HSE06 on r²SCAN geometries predicts that an O atom (bonded to 4 In at 2.09 to 2.32 Å) in InGaZnO4 (amorphous) (pristine, quenched model 8) (remark: such values missed their lab check; a learned potential made the glass) has an oxygen-17 quadrupolar coupling C_Q of -2.07 MHz.